DFT results

formula, space group, case, theory, remark, isotropic hyperfine parameter a for ¹⁷O [MHz], b(¹⁷O) in A∥ = a + 2b [MHz], ¹⁷O nuclear quadrupole coupling e²Qq/h [MHz], spin density integrated over the atom's Voronoi cell [electrons]
monoclinic hafnium(IV) oxide, P21/c, "Hf-site Ni, charge +1, spin 1/2, about C1 symmetry, nucleus: O with 1 Ni at 1.85 Å and 2 Hf at 2.10 to 2.14 Å, 2.55 Å from the atom with the most spin", PBEsol on HSE06 geometries, "a lower, rearranged state exists; the ground state is unsure", -7.50, -11.2, -7.10, 0.068
quartz (silicon(IV) oxide), P3221, "Si-site Ir, charge 0, spin 3/2, about C1 symmetry, nucleus: O with 2 Si at 1.60 to 1.61 Å, 4.1 Å from the atom with the most spin", DD-PBE0 on HSE06 geometries, -, -1.00, -0.61, -5.34, 0.009